Within PBEsol on HSE06 geometries, a boron-on-silicon substitution paired with an interstitial oxygen atom in 4H-SiC (4H polytype, charge 0, spin 1/2, on the hexagonal site of Si, about C1 symmetry, nucleus: C with 4 Si at 1.87 to 1.89 Å, 2.83 Å from the atom with the most spin, mean of 2 alike) is found to have an A_iso(¹³C) of 23.6 MHz, a dipolar part of the ¹³C hyperfine interaction, (A∥ − A_iso)/2 of 4.95 MHz and a site spin magnetisation (Voronoi-cell integration) of 0.049 electrons.